the reaction CH2CHCH2* → CH2CCH2* + H* on Ir(111) / optB88-vdW//rev-vdW-DF2 (remark: the same calculation in rev-vdW-DF2 missed its lab check) / forward activation barrier from the adsorbed reactant: 0.51 eV
reaction Ti(CH3CH(CH3)O)4* → Ti(CH3CH(CH3)O)3* + CH3CH(CH3)O* on Al-terminated γ-TiAl(110) / optB88-vdW//rev-vdW-DF2 (remark: the same calculation in rev-vdW-DF2 missed its lab check) / forward activation barrier from the adsorbed reactant: 0.85 eV / energy of the activated complex relative to the reactant in the gas phase: -2.71 eV
reaction Ni(iPr-amd)* → Ni(CH3CH(CH3)NC(CH3)NC(CH3)CH3)* + H* on Al/Ni-terminated NiAl(110), iPr-amd: N,N'-diisopropylacetamidinate / RPBE//rev-vdW-DF2 / forward activation barrier from the adsorbed reactant: 1.29 eV
elementary step SiCl2I2* + * → SiCl2I* + I* on C54-TiSi2(111) with Si termination / rev-vdW-DF2 (remark: this method missed its lab check) / forward activation barrier from the adsorbed reactant: 0.20 eV / energy of the activated complex relative to the reactant in the gas phase: -0.41 eV
(CH3)3CNH(ads) → (CH3)3CN(ads) + H(ads) on the Mo(110) surface / optB88-vdW//rev-vdW-DF2 (remark: the same calculation in rev-vdW-DF2 missed its lab check) / forward activation barrier from the adsorbed reactant: 0.36 eV
dissociation of SiF3CH3* into SiF2CH3* and F* on Si-terminated hexagonal MoSi2(10-11) / r2SCAN+rVV10//rev-vdW-DF2 (remark: the same calculation in rev-vdW-DF2 missed its lab check) / forward activation barrier from the adsorbed reactant: 1.15 eV / energy of the activated complex relative to the reactant in the gas phase: 0.81 eV
dissociation of adsorbed RhCl(PF3)2 into adsorbed Rh(PF3)2 and Cl on Cl-precovered Rh(111) (6.4 Cl atoms per nm²), 1.57 nm² cell / optB88-vdW//rev-vdW-DF2 (remark: the same calculation in rev-vdW-DF2 missed its lab check on clean surfaces' barriers) / forward activation barrier from the adsorbed reactant: 0.45 eV / ΔΔE_TS (covered − clean, each vs. gas phase): 1.64 eV
decomposition of surface-bound Ru(CH3NC(CH3)NCH2) to adsorbed Ru and adsorbed CH3NC(CH3)NCH2 on ruthenium (0001) / optB88-vdW//rev-vdW-DF2 (remark: the same calculation in rev-vdW-DF2 missed its lab check) / forward activation barrier from the adsorbed reactant: 0.45 eV
surface reaction SiCl3I_ads → SiCl2I_ads + Cl_ads on NiSi(111), Ni/Si termination / r2SCAN+rVV10//rev-vdW-DF2 (remark: the same calculation in rev-vdW-DF2 missed its lab check) / forward activation barrier from the adsorbed reactant: 0.88 eV / energy of the activated complex relative to the reactant in the gas phase: 0.27 eV
elementary step Ta(CH3)2NCl2(ad) → Ta(CH3)NCl2(ad) + CH3(ad) on ε-TaN(10-11) terminated by N atoms / rev-vdW-DF2 (remark: this method missed its lab check) / forward activation barrier from the adsorbed reactant: 0.37 eV
surface decomposition of CNH2* to CNH* + H* on the Al termination of Al3Ti(110) / r2SCAN+rVV10//rev-vdW-DF2 (remark: the same calculation in rev-vdW-DF2 missed its lab check) / forward activation barrier from the adsorbed reactant: 1.30 eV
CC(O)CHCO(ads) → OCCHCO(ads) + C(ads) on Co(0001) / rev-vdW-DF2 (remark: this method missed its lab check) / forward activation barrier from the adsorbed reactant: 0.62 eV
the reaction Mo(NH)F3* → MoNF3* + H* on Mo/N-terminated β-Mo2N(001) / optB88-vdW//rev-vdW-DF2 (remark: the same calculation in rev-vdW-DF2 missed its lab check) / forward activation barrier from the adsorbed reactant: 1.12 eV
surface reaction C2H2_ads → CHC_ads + H_ads on CoSi(100), Co/Si termination / optB88-vdW//rev-vdW-DF2 (remark: the same calculation in rev-vdW-DF2 missed its lab check) / forward activation barrier from the adsorbed reactant: 0.83 eV / energy of the activated complex relative to the reactant in the gas phase: -1.10 eV
the reaction (Cp)* → cyclo[CCHCHCHCH]* + H* on Si-terminated TaSi2(10-12) / RPBE//rev-vdW-DF2 / forward activation barrier from the adsorbed reactant: 0.86 eV
surface decomposition of CH3N* to CH3* + N* on the Al termination of RuAl(100) / optB88-vdW//rev-vdW-DF2 (remark: the same calculation in rev-vdW-DF2 missed its lab check) / forward activation barrier from the adsorbed reactant: 1.76 eV
the reaction cyclo[C(CH3)(SiH3)CHCHCHCH]* → (MeCp)* + SiH3* on Si-terminated PtSi(011) (axes b < a < c) / RPBE//rev-vdW-DF2 / forward activation barrier from the adsorbed reactant: 1.17 eV / energy of the activated complex relative to the reactant in the gas phase: 0.73 eV
decomposition of CH3Cl* to CH3* and Cl* on the Sc/Si-terminated (010) surface of ScSi indexed with c < a < b / rev-vdW-DF2 (remark: this method missed its lab check; the program warned about an electronic state) / forward activation barrier from the adsorbed reactant: 0.10 eV
reaction chain-C6* → CCCCC* + C* on Ru/Si-terminated CsCl-type RuSi(110), chain-C6: a chain of bare carbon atoms / rev-vdW-DF2 (remark: this method missed its lab check; the surface itself rearranges; a much lower path may exist) / forward activation barrier from the adsorbed reactant: 2.03 eV
cleavage of cyclo[CH(SiCl3)CHCHCHCH]* to give C5H5* and SiCl3* over Si-terminated IrSi(011) (unit cell with b < a < c) / optB88-vdW//rev-vdW-DF2 (remark: the same calculation in rev-vdW-DF2 missed its lab check) / forward activation barrier from the adsorbed reactant: 1.51 eV / energy of the activated complex relative to the reactant in the gas phase: -0.22 eV
Cu(111)-mediated dissociation Si(CH3)(OC(CH3)(CHC(CH3)(O)))_ad → SiOC(CH3)(CHC(CH3)(O))_ad + CH3_ad / RPBE//rev-vdW-DF2 / forward activation barrier from the adsorbed reactant: 1.18 eV
*SiHCH3 → *CH3 + *SiH on the Si-terminated (111) facet of NiSi2 / optB88-vdW//rev-vdW-DF2 (remark: the same calculation in rev-vdW-DF2 missed its lab check) / forward activation barrier from the adsorbed reactant: 1.33 eV
reaction Ti(CH3CH(CH3)OH)(CH3CH(CH3)O)2N* → Ti(CH3CH(CH3)O)2N* + CH3CH(CH3)OH* on N/Ti-terminated TiN(100) / RPBE//rev-vdW-DF2 / forward activation barrier from the adsorbed reactant: 0.16 eV
the reaction CNH* → CN* + H* on Si-terminated tetragonal WSi2(112) / optB88-vdW//rev-vdW-DF2 (remark: the same calculation in rev-vdW-DF2 missed its lab check; the surface itself rearranges) / forward activation barrier from the adsorbed reactant: 1.06 eV